Calculated properties

| Crystal | Space group | System | Functional | Remark | Result |
|---|---|---|---|---|---|
| LaPt₂Zn₂ | I4/mmm, tetragonal | - | HSE06 | - | density of states within about 0.2 eV of the Fermi energy 0.371 states/eV per atom |
| Au₃Sb₂ (0001) | P3̄m1, trigonal | film thickness 8.2 Å | r²SCAN | - | density of states within about 0.2 eV of the Fermi energy 0.433 states/eV per atom |
| Sb6S4Se2Te3 | Cm | sheet, 1 layer | HSE12s | doubtful | EA 4.30 eV |
| Ga₂SSeTe | Cc, monoclinic | substitutional bromine impurity at the selenium site, on 1 of 6 sublattice sites | MACE-MPA-0 (machine-learned potential) | - | substitution energy E_sub -0.10 eV |